First-principles data

CoNbVO6 (P1)
functional: PBEsol+DMFT
largest paramagnetic-state d-shell local moment at long times: 2.819 μ_B
max. instantaneous d moment: 2.859 μ_B

Co7Al (Fm-3m)
functional: PBEsol+DMFT
largest paramagnetic-state d-shell local moment at long times: 0.718 μ_B
max. instantaneous d moment: 1.640 μ_B
mass enhancement factor: 2.085

VCr2Rh9 (P-3m1)
functional: PBEsol+DMFT
largest paramagnetic-state d-shell local moment at long times: 1.947 μ_B
max. instantaneous d moment: 2.809 μ_B
mass enhancement factor: 2.497

NbMnRuIr (F-43m)
functional: PBEsol+DMFT
largest paramagnetic-state d-shell local moment at long times: 3.902 μ_B
max. instantaneous d moment: 4.010 μ_B

La2Ru3Mn (R-3m)
functional: PBEsol+DMFT
largest paramagnetic-state d-shell local moment at long times: 3.235 μ_B
max. instantaneous d moment: 3.477 μ_B

WVRu6 (P-6m2)
functional: PBEsol+DMFT
largest paramagnetic-state d-shell local moment at long times: 0.340 μ_B
max. instantaneous d moment: 1.881 μ_B
mass enhancement factor: 1.198

LuNi2B2C (I4/mmm), +0.5% uniaxial strain along [001]
functional: PBEsol+DMFT
largest paramagnetic-state d-shell local moment at long times: 0.058 μ_B
max. instantaneous d moment: 1.050 μ_B
mass enhancement factor: 1.171

HfNb (Cmmm)
functional: PBEsol+DMFT
largest paramagnetic-state d-shell local moment at long times: 0.191 μ_B
max. instantaneous d moment: 1.763 μ_B
mass enhancement factor: 1.086

nickel monosilicide (Pmmn)
functional: PBEsol+DMFT
largest paramagnetic-state d-shell local moment at long times: 0.019 μ_B
max. instantaneous d moment: 0.968 μ_B
mass enhancement factor: 1.114

MnZn2CoSe4 (P-42m), -0.75% uniaxial strain along [001]
functional: PBEsol+DMFT
largest paramagnetic-state d-shell local moment at long times: 4.687 μ_B
max. instantaneous d moment: 4.720 μ_B

Mg2Ru3In (Cmmm)
functional: PBEsol+DMFT
largest paramagnetic-state d-shell local moment at long times: 0.416 μ_B
max. instantaneous d moment: 1.496 μ_B
mass enhancement factor: 1.450

Rh3NiAl2 (P4/mmm)
functional: PBEsol+DMFT
largest paramagnetic-state d-shell local moment at long times: 0.664 μ_B
max. instantaneous d moment: 1.167 μ_B
mass enhancement factor: 1.941

Nb4CN2 (I-4m2)
functional: PBEsol+DMFT
largest paramagnetic-state d-shell local moment at long times: 0.109 μ_B
max. instantaneous d moment: 1.663 μ_B
mass enhancement factor: 1.093

SrCo2Al3 (P6/mmm)
functional: PBEsol+DMFT
largest paramagnetic-state d-shell local moment at long times: 0.319 μ_B
max. instantaneous d moment: 1.378 μ_B
mass enhancement factor: 1.442

Pb2Fe2OS2F2 (I4/mmm), -3% biaxial strain in the (001) plane
functional: PBEsol+DMFT
largest paramagnetic-state d-shell local moment at long times: 3.742 μ_B
max. instantaneous d moment: 3.782 μ_B

WC-type ruthenium monoboride
functional: PBEsol+DMFT
largest paramagnetic-state d-shell local moment at long times: 0.070 μ_B
max. instantaneous d moment: 1.508 μ_B
mass enhancement factor: 1.121

Nb2CuAl (I4/mmm)
functional: PBEsol+DMFT
largest paramagnetic-state d-shell local moment at long times: 0.086 μ_B
max. instantaneous d moment: 1.743 μ_B
mass enhancement factor: 1.102

La2CrMoO8 (C2), +3% uniaxial strain along [001]
functional: PBEsol+DMFT
largest paramagnetic-state d-shell local moment at long times: 1.844 μ_B
max. instantaneous d moment: 2.237 μ_B

BaPd3Ga2 (P6/mmm)
functional: PBEsol+DMFT
largest paramagnetic-state d-shell local moment at long times: 0.010 μ_B
max. instantaneous d moment: 0.649 μ_B
mass enhancement factor: 1.010

Fe3Co4Ge (P4/mmm), at 8 GPa
functional: PBEsol+DMFT
largest paramagnetic-state d-shell local moment at long times: 2.487 μ_B
max. instantaneous d moment: 2.722 μ_B

CoMnCr4Se8 (F-43m)
functional: PBEsol+DMFT
remark: not the ground state
largest paramagnetic-state d-shell local moment at long times: 4.727 μ_B
max. instantaneous d moment: 4.758 μ_B

TiZr2Zn3 (P4/mmm)
functional: PBEsol+DMFT
largest paramagnetic-state d-shell local moment at long times: 0.167 μ_B
max. instantaneous d moment: 1.742 μ_B
mass enhancement factor: 1.102

ZrNb2N3 (R32)
functional: PBEsol+DMFT
largest paramagnetic-state d-shell local moment at long times: 0.130 μ_B
max. instantaneous d moment: 1.579 μ_B
mass enhancement factor: 1.063

Co2FeAl (Fm-3m)
functional: PBEsol+DMFT
largest paramagnetic-state d-shell local moment at long times: 2.566 μ_B
max. instantaneous d moment: 2.777 μ_B